Computed values

Task: estimate the r2SCAN+rVV10 result for one H2 molecule in non-crystalline SnO2 (at one cell's lowest site, centred 1.55 Å from the nearest atom of the undisturbed glass, closest contact H to O 2.14 Å) (remark: not checked against measurements; a learned potential made the glass; bonds of the glass change; for the intact gas, which may also react with the glass).
Answer: incorporation energy relative to the isolated gas species (negative if bound) 0.21 eV and zero-point energy correction to the solution energy 0.16 eV

Task: estimate the rev-vdW-DF2 result for adsorbed SiH2I on the silicon-terminated (10-12) surface of TaSi2 already bearing 7.9 CH3O per square nanometer (1.53 nm² cell) (remark: the surface itself rearranges; the layer rearranges into a higher form than its reference, and a lower one may exist; the layer has a lower arrangement that the search missed; the search may have missed a lower arrangement of the layer; may include a further rebuilding of the surface).
Answer: net adsorbate charge (Bader partitioning of the electron density) -0.55 e, work-function difference between the surface with and without the adsorbate 0.70 eV and highest harmonic wavenumber of the adsorbate 2093 1/cm

Q: What does RPBE//rev-vdW-DF2 give for the reaction N2H4* → 2 NH2* on Ru(10-15) precovered with 1.8 PhEt per nm² (1.69 nm² cell, PhEt: ethylbenzene)?
A: The activation energy (Ea) relative to the adsorbed reactant state is 0.63 eV and the reverse reaction barrier with respect to separately adsorbed products is 3.12 eV.

Q: What does r2SCAN with a full core hole give for an O atom (neighbours Zn at 1.90 Å (which has 4 O), Zn at 1.92 Å (4 O), Zn at 1.97 Å (4 O), Zn at 2.05 Å (4 O)) in amorphous In-Ga-Zn-O (In:Ga:Zn = 1:1:2) (defect-free, quenched sample 5, 1 eV broadening, energy scale calibrated to ZnO's measured peak) (remark: not checked against measurements; a learned potential made the glass)?
A: The absolute height of the 1st of 3 peaks in the oxygen K-edge absorption spectrum is 1.07 Mb, the X-ray absorption cross-section σ at the 2nd of 3 O K-edge peaks is 0.94 Mb and the O K-edge NEXAFS cross section at the 3rd of 3 maxima is 0.47 Mb.

Task: estimate the r2SCAN on r2SCAN+rVV10 geometries result for a C atom (in C6H18Cl2GeSbSi2; bonded to 3 H and Si; one of 6 alike) of the adsorbed product of the step O-GeCl3* + Sb(SiMe3)3 → O-GeCl2(Sb(SiMe3)2)* + SiMe3Cl (earlier: GeCl4 binds at O-H and loses Cl as HCl) on OH-terminated α-cristobalite SiO2(101) bearing 4.9 single Si–OH groups per square nanometer (coverage 0.61 per nm²) (remark: the product may have lower forms; less sure, as electrons probably drifted into a level that the hole pulls down).
Answer: C Bader charge (core-hole state, incl. hole charge) -1.38 e and number of electrons gained by the adsorbate on core-hole formation from Bader analysis, which overestimates the charge transfer 0.07

Task: estimate the r2SCAN+rVV10 result for the reaction Al-O + H2 → Al-H + H-O of one molecule with one Al-O bond in non-crystalline Al2SiO5 (at one 1.7 Å bond picked for a low transition state and for a low product, with the attacked Al bonded to 4 O, and the leaving O to 2 Al at an angle of 126° to the bond, at the transition state) (remark: a learned potential made the glass; other bonds change too; the attacked bond doesn't fully break).
Answer: imaginary vibrational frequency with the remaining glass atoms frozen 905 1/cm, distance between the attacked Al and the leaving O 1.77 Å, distance between the attacked Al and the attacking H of the molecule 2.50 Å, distance between the attacking H of the molecule and the transferred H 1.10 Å and distance between the leaving O and the transferred H 1.19 Å

Task: estimate the r2SCAN ΔSCF on r2SCAN+rVV10 geometries result for a Si atom (bonded to 3 C and N) of intact adsorbed SiMe3(NMe2) on pristine β-Si3N4(10-10) (coverage 0.76 per nm²) (remark: not checked against measurements; a bond of the surface opens).
Answer: chemical shift of the silicon 2p3/2 binding energy relative to Si with one N and 3 C neighbours in N,N-dimethyltrimethylsilylamine vapour 1.34 eV, initial-state contribution to the Si 2p3/2 core-level shift relative to Si bonded to N and 3 C in gaseous SiMe3(NMe2) 2.30 eV and final-state (screening) contribution to the Si 2p3/2 binding-energy shift relative to Si bonded to N and 3 C in gaseous SiMe3(NMe2) -0.96 eV

Q: What does DD-PBE0 on HSE06 geometries give for the (Ga(Si) + Mn(i)) complex in c-Si (charge +1, spin 5/2, about C3v symmetry, nucleus: Si with 4 Si at 2.35 to 2.36 Å, 4.48 Å from the atom with the most spin, mean of 6 alike) (remark: the isotropic part lacks core polarization)?
A: The isotropic HFCC of ²⁹Si is -1.45 MHz and the silicon-29 dipolar hyperfine coupling constant (A∥ − A_iso)/2 is -0.26 MHz.

Task: estimate the HSE06 result for Si on C's site next to interstitial F in 4H-SiC (P63mc) (4H polytype, charge 0, spin 1/2, on the hexagonal site of C, about Cs symmetry, nucleus: Si with 3 C at 1.84 to 1.86 Å and 1 Si at 2.24 Å, 2.24 Å from the atom with the most spin) (remark: this charge is never the stable one; the isotropic part lacks core polarization).
Answer: weakest principal silicon-29 hyperfine coupling -58.6 MHz, ²⁹Si hyperfine parameter A2 (principal values ordered by magnitude) -59.3 MHz and silicon-29 hyperfine interaction along the principal axis of strongest coupling -172 MHz

Task: estimate the RPBE//r2SCAN+rVV10 result for the reaction (O)2Ti(NMe2)2* + H2O → (O)2Ti(NMe2)(OH)* + HNMe2 (co-reactant's ligand exchange; following O-H* + Ti(NMe2)4 → O-Ti(NMe2)3* + HNMe2 and then O-H* + O-Ti(NMe2)3* → (O)2Ti(NMe2)2* + HNMe2; the grafted Ti is bonded to two O of the surface) on OH-terminated anatase TiO2(001) with 4.7 terminal OH groups per nm² (1.28 nm² cell) (remark: not checked against measurements; other bonds change too; the starting fragment isn't quite the equation's).
Answer: pre-reaction adsorption energy, negative when bound -0.29 eV

Q: What does r2SCAN+rVV10 give for a short-circuited TiN(111)/Al0.67Sc0.33N(0001)/TiN(111) capacitor with a wurtzite film and Ti-terminated electrodes (8 cation planes thick, ordered alloy with zigzag chains of the rarer cation, rock-salt TiN strained to fit the film, abrupt single-domain model, polarized from bottom to top, with one added N atom in the layer of cation plane 4 from the bottom, one per 55 Å², neutral cell, planes counted from the interface that the polarization points away from) (remark: not checked against measurements; the electrode is strained by up to 5.6%)?
A: The out-of-plane polar offset Δz(cation–anion) at cation plane 1 is 0.68 Å, the out-of-plane polar offset Δz(cation–anion) at cation plane 2 is 0.57 Å, the out-of-plane polar offset Δz(cation–anion) at cation plane 3 is 0.57 Å, the out-of-plane polar offset Δz(cation–anion) at cation plane 4 is 0.68 Å, the out-of-plane polar offset Δz(cation–anion) at cation plane 5 is 0.50 Å and the out-of-plane polar offset Δz(cation–anion) at cation plane 6 is 0.48 Å.

Q: What does HSE06 on r2SCAN geometries give for an O atom (bonded to 1 In, 2 Ga and 1 Zn at 1.88 to 2.19 Å) in amorphous In-Ga-Zn-O (In:Ga:Zn = 1:4:1) (defect-free, quenched sample 7) (remark: such values missed their lab check; a learned potential made the glass)?
A: The C_Q(¹⁷O) is -3.06 MHz.

Task: estimate the r²SCAN result for C_Si substitutional defect at the coincidence-site interface of tetragonal-phase MoSi2(110) and N-terminated WC-structured TaN(0001) (substituting for Si 1.2 Å from the interface plane, one solute atom per 0.71 nm², matched at 4:9 surface cells, rotated by 0.1°, TaN strained by 2.8% and 2.5%) (remark: not checked against measurements; an idealized interface, with no sites tried inside the TaN; the solute relaxes over 1 Å off that site).
Answer: solute binding energy relative to a substitutional site in bulk MoSi2, negative if bound -1.32 eV

Task: estimate the HSE06 on r2SCAN geometries result for an O atom (bonded to 1 Ga and 3 Zn at 1.89 to 2.35 Å) in amorphous In-Ga-Zn-O (In:Ga:Zn = 1:3:2) (defect-free, quenched sample 6) (remark: such values missed their lab check; a learned potential made the glass).
Answer: C_Q(¹⁷O) 3.52 MHz

Q: What does RPBE on rescaled r2SCAN geometries give for a free-standing 0.42 nm diameter [110] nanowire of TaC (Fm-3m) (4 atoms per repeat, as Ta2C2)?
A: The g(EF), electronic density of states per atom at the Fermi level is 0.346 states/(eV atom).

Task: estimate the harmonic transition-state theory on r2SCAN+rVV10//rev-vdW-DF2 result for the reaction Cu(hfac)(vtms)* → Cu(CF3C(O)CC(CF3)O)(vtms)* + H* on Al-terminated θ-CuAl2(001) precovered with 5.5 C2H5 per nm² (1.83 nm² cell, hfac: hexafluoroacetylacetonate, vtms: vinyltrimethylsilane, SiC5H12) (remark: the same calculation in rev-vdW-DF2 missed its lab check on clean surfaces' barriers; the surface itself rearranges; the layer rearranges into a higher form than its reference, and a lower one may exist; any barrier to entering the layer is left out; may be too fast, as any rise to the separated fragments isn't counted).
Answer: log10(sr) at 300 °C, with sr the reactive sticking coefficient without blocking by the layer -22.8

Q: What does r²SCAN give for Ar at the bcc Mo Σ9 (221)[1-10] symmetric tilt GB (one solute atom per 0.89 nm²) (remark: only its sign was checked against measurements)?
A: The Rice-Wang embrittlement energy per solute atom, signed negative for embrittlers and positive for cohesion enhancers, solute at its lowest-energy site on either fracture surface is -5.74 eV and the work of separation with solute minus that without, per area (solute at the most stable site of either fracture surface) is -1.03 J m-2.

Task: estimate the r2SCAN ΔSCF result for an In atom (with a share of the trapped electrons; neighbours O at 2.11, 2.14, 2.28, 2.29 and 2.47 Å; nearest metal Ga at 2.69 Å; 2.0 Å from the defect) at an O vacancy holding one H (charge -1; as H on metal; the missing O was bonded to 3 In and 1 Ga; nearest metals Ga at 1.7 Å, In at 2.0 Å, In at 2.4 Å, In at 2.7 Å and In at 2.9 Å) in amorphous ternary oxide containing indium and gallium in a mole ratio of 1 to 1 (remark: not checked against measurements; a learned potential made the glass; the structure isn't a minimum in HSE06; it may ionize in a larger cell; metals trap two of the electrons, and in HSE06 such forms are almost never as stable as charge +1; without the cell's charged background, about 0.2 eV higher per unit of positive charge).
Answer: EB(In 3d) − ⟨EB(In 3d, defect-free film)⟩ -0.88 eV

Q: What does r²SCAN give for an O atom (bonded to 2 In and 1 Ga; to 2 In and 1 Zn without the defect; 2.35 Å from the defect) at an O vacancy with one H 4.3 Å away (charge +1; as H on metal; the missing O was bonded to 2 In and 1 Ga; the metals nearest to the vacant site are Ga at 1.9 Å, In at 2.4 Å, In at 2.9 Å, Zn at 3.3 Å and Zn at 4.0 Å) in low-density a-InGaZnO4 (ρ = 4.75 g/cm³) (remark: such values missed their lab check; a learned potential made the glass)?
A: The C_Q(¹⁷O) is 5.79 MHz and the electric field gradient asymmetry parameter is 0.40.

Task: estimate the r2SCAN+rVV10 result for Mn on Zr's site in free-standing monolayer 1T-ZrSe2 (remark: the carrier is lower when delocalised; such values missed their lab check).
Answer: (+2/0) thermodynamic transition level above the valence band edge -0.61 eV, (+2/0) thermodynamic transition level below the conduction band edge 1.45 eV and defect level ε(+2/0) with respect to the vacuum level -6.60 eV

Task: estimate the r²SCAN result for Gd-doped tetragonal (P42/nmc) HfO2 with Gd on 6.25% of cation sites and compensating vacancies on 1.56% of O sites (clamped to the polar phase's (001) plane at -1% biaxial strain, in its own lowest orientation, one quasi-random Hf30Gd2O63 cell) (remark: not checked against measurements; the tetragonal cell is distorted, and is tetragonal only on average; 4f levels left out).
Answer: calculated E_gap (counting any defect levels) 4.90 eV

Q: What does r2SCAN+rVV10 give for Sr-Hf co-doped wurtzite AlN with 12.5% Sr and 12.5% Hf on the cation sites (stress-free, one quasi-random Al36Sr6Hf6N48 cell)?
A: The average Born dynamical charge of N transverse to the c axis is -2.69 e and the mean Born dynamical charge of N along [0001] or [001] (c axis) is -2.81 e.

Q: What does r2SCAN+rVV10//rev-vdW-DF2 give for MoCl3 on Si-precovered (17.7 nm⁻²), Si-terminated Mo3Si(110) (1.35 nm² cell) (remark: the same calculation in rev-vdW-DF2 missed its lab check on clean surfaces; the surface itself rearranges; an adsorbed state may be short-lived; the search may have missed a lower arrangement of the layer)?
A: The adsorption energy E_ads (negative = bound) is -3.64 eV and the change in adsorption energy relative to the clean surface (positive = weaker binding) is 0.24 eV.

Q: What does PBEsol + non-self-consistent spin-orbit coupling on rescaled r2SCAN geometries give for a free-standing 0.83 nm diameter [100] nanowire of ZrSi2 (Cmcm) (12 atoms per repeat, as Zr4Si8, 300 K, current along the wire) (remark: not checked against measurements; partly reconstructed from the ideal cut)?
A: The ballistic conductance G with a rigid -0.2 eV shift of the Fermi level is 1.85 G₀, the ballistic conductance G with a rigid -0.1 eV shift of the Fermi level is 2.06 G₀, the ballistic conductance G with a rigid +0.1 eV shift of the Fermi level is 2.30 G₀ and the ballistic conductance G with a rigid +0.2 eV shift of the Fermi level is 3.06 G₀.